CaPdSi (P21/c) was studied in r²SCAN with the coupling to phonons, where its r2SCAN electronic specific heat coefficient γ, including any spin-orbit correction equals 4.07 mJ/(mol K²). CdBeS2 (Pna21) was studied in a model fitted to full electron-phonon transport (PBEsol, on bands fitted to HSE06's, with spin-orbit coupling), where its optimised power factor S²σ for hole doping (directional mean, model calibrated on full matrix elements) equals 6.4 μW/(cm K²). Within DFT (r2SCAN), Co2CuGe2 (102) (Pnma) is found to have a WF of 4.66 eV. Within DFT (r2SCAN), MnCo2Al4 (P4/mmm) is found to have a bulk modulus B of 127 GPa. Sb3SiSe6 (R3) was studied in DFT (r2SCAN), where its volumetric mass density equals 4.42 g/cm^3, its E_compound − E_competing phases equals 163 meV/atom and its cohesive energy (E_coh) equals 2.93 eV per atom. Within hybrid DFT (HSE06), AgZnInTe3 (I-42d) is found to have a calculated E_gap of 1.23 eV. Within r²SCAN+rVV10, Cd3TeSe2 (Cc) is found to have a magnetic moment of 0.00 Bohr magnetons per atom. NO3Cl (P212121) was studied in r²SCAN+D4, where its maximum zone-center phonon frequency without the nonanalytic correction equals 1741 cm^-1, its wavenumber of the most intense Raman band equals 464 cm^-1 and its fraction of the total integrated Raman intensity in the strongest peak equals 24 %.